Calculated properties

MoSCl (space group F-43m), interstitial H
functional: r2SCAN+rVV10, against HSE06's band edges
min(E_T − E_V, E_C − E_T) for the deepest defect level: 0.53 eV
donor transition level below the conduction band minimum: 0.53 eV
acceptor level above the VBM: 1.33 eV
formation energy of interstitial H⁺ with the Fermi level at the valence band maximum: 1.06 eV

cubic ordered In₀.₈₇₅Al₀.₁₂₅As (space group #216), Mg_In
functional: a hydrogen-like model (on r2SCAN+rVV10's band mass)
remark: a hydrogen-like estimate
min(E_T − E_V, E_C − E_T) for the deepest defect level: 0.04 eV
ionisation energy of the Mg acceptor (E_A − E_VBM): 0.04 eV

chalcopyrite CuGaTe₂, Sb_Te
functional: a hydrogen-like model (on r2SCAN+rVV10's band mass)
remark: a hydrogen-like estimate
min(E_T − E_V, E_C − E_T) for the deepest defect level: 0.03 eV
dopant acceptor level above the VBM: 0.03 eV

1T-TiS2 (space group P-3m1), interstitial H
functional: a hydrogen-like model (on r2SCAN+rVV10's band mass)
remark: a hydrogen-like estimate
min(E_T − E_V, E_C − E_T) for the deepest defect level: 0.00 eV
donor transition level below the conduction band minimum: 0.00 eV

cubic La₃Cu₃Bi₄ (space group #220), Gaᵢ
functional: r2SCAN+rVV10, against HSE06's band edges
min(E_T − E_V, E_C − E_T) for the deepest defect level: 0.24 eV

monoclinic GaAl₂P₃ (space group #9), Be_Al
functional: a hydrogen-like model (on r2SCAN's band mass)
remark: a hydrogen-like estimate
min(E_T − E_V, E_C − E_T) for the deepest defect level: 0.08 eV
acceptor level above the VBM: 0.08 eV

monoclinic Ag₂HfTe₃ (space group #12), Hᵢ
functional: r2SCAN+rVV10, against HSE06's band edges
min(E_T − E_V, E_C − E_T) for the deepest defect level: 0.36 eV
donor transition level below the conduction band minimum: 0.69 eV
acceptor level above the VBM: 0.36 eV
formation energy of interstitial H⁺ with the Fermi level at the valence band maximum: 1.31 eV

cubic Bi₃Ga₅O₁₂ (space group #230), Gaᵢ
functional: r2SCAN, against HSE06's band edges
min(E_T − E_V, E_C − E_T) for the deepest defect level: 1.57 eV

β-NaFeO2-type ZnGeN₂, Znᵢ
functional: r2SCAN, against HSE06's band edges
min(E_T − E_V, E_C − E_T) for the deepest defect level: 0.17 eV

orthorhombic Y₃AlO₆ (space group #36), Mgᵢ
functional: r2SCAN, against HSE06's band edges
min(E_T − E_V, E_C − E_T) for the deepest defect level: 1.51 eV

anatase (TiO₂), Cuᵢ
functional: r2SCAN, against HSE06's band edges
min(E_T − E_V, E_C − E_T) for the deepest defect level: 1.50 eV

tetragonal ZnBeSi₂N₄ (space group #82), Agᵢ
functional: r2SCAN, against HSE06's band edges
min(E_T − E_V, E_C − E_T) for the deepest defect level: 1.79 eV

MgSnP2 (space group I-42d), Li on Mg's site
functional: a hydrogen-like model (on r2SCAN's band mass)
remark: a hydrogen-like estimate
min(E_T − E_V, E_C − E_T) for the deepest defect level: 0.05 eV
dopant acceptor level above the VBM: 0.05 eV

WZ InAs, Feᵢ
functional: r2SCAN+rVV10, against HSE06's band edges
min(E_T − E_V, E_C − E_T) for the deepest defect level: 0.21 eV

Bi2O2S (space group Pnnm), interstitial P
functional: r2SCAN, against HSE06's band edges
min(E_T − E_V, E_C − E_T) for the deepest defect level: 0.28 eV

trigonal Bi₄GeSe₇ (space group #164), Coᵢ
functional: r2SCAN+rVV10, against HSE06's band edges
min(E_T − E_V, E_C − E_T) for the deepest defect level: 0.33 eV